First-principles data

compound  symmetry  case  functional  result
CsGaBiH  P3m1, trigonal  -  r2SCAN  a 4.562 Å; unit-cell edge length c 6.680 Å; D_calc 5.691 g/cm3
TaNi₉Zn₂  P4/mmm, tetragonal  Ga-on-Zn substitution, 1 in 8  PBEsol  a 3.571 Å; unit-cell edge length c 10.57 Å; average distance from the impurity site to the 12 nearest atoms 2.503 Å; relative change in volume per atom 0.066 %
Ti₃TaNb  C2/m, monoclinic  -  r2SCAN  a 16.76 Å; lattice parameter b 3.346 Å; unit-cell edge length c 6.466 Å; D_calc 7.894 g/cm3; mean nearest-neighbour (NN) spacing 2.789 Å; angle between the a and c axes of the conventional cell 104.4 degrees
gadolinium aluminate perovskite  -  Zn-on-Al substitution, 1 in 8  PBEsol  a 5.372 Å; lattice parameter b 7.447 Å; unit-cell edge length c 5.240 Å; average distance from the impurity site to the 6 nearest atoms 2.017 Å; relative change in volume per atom 1.678 %
ScBi3S6  R-3  As substituting for S (site 2 of 2), 1 in 24  HSE06  a 11.90 Å; unit-cell edge length c 13.10 Å; average distance from the impurity site to the 4 nearest atoms 2.859 Å; relative change in volume per atom 1.081 %
CdSn4Te5  I4  -  r2SCAN  a 9.966 Å; unit-cell edge length c 6.326 Å; D_calc 6.477 g/cm3; mean nearest-neighbour (NN) spacing 3.106 Å; closest atom–atom distance 3.076 Å
GaAl₃N₂P₂  Cm, monoclinic  S-on-N substitution (next to 3 Al and 1 Ga), 1 in 8  r2SCAN  a 13.14 Å; lattice parameter b 3.525 Å; unit-cell edge length c 6.093 Å; average distance from the impurity site to the 4 nearest atoms 2.420 Å; relative change in volume per atom 4.202 %
Pd₅Au₇  C2/m, monoclinic  -  r2SCAN  a 14.68 Å; lattice parameter b 2.857 Å; unit-cell edge length c 10.62 Å; D_calc 16.11 g/cm3; mean nearest-neighbour (NN) spacing 2.815 Å; angle between the a and c axes of the conventional cell 117.8 degrees